Calculated properties

HSE06 on r2SCAN geometries predicts that an In atom (neighbours O at 2.07, 2.08, 2.16 and 2.17 Å; nearest metal Zn at 3.09 Å; 1.92 Å from the defect) at an O vacancy (charge +1; the missing O was bonded to 2 In and 1 Ga; nearest metals Ga at 1.9 Å, In at 1.9 Å, In at 2.5 Å, Zn at 3.2 Å and In at 3.5 Å) in underdense amorphous InGaZnO4 of density 5.53 g/cm³ (remark: a learned potential made the glass; this form is never the stable one in HSE06) has an atomic s spin population ρ_s in the PAW sphere of 0.037 electrons, a p-orbital spin population in the atom's PAW sphere of 0.047 electrons and a net spin of d character in the atom's projector augmented-wave sphere of 0.014 electrons.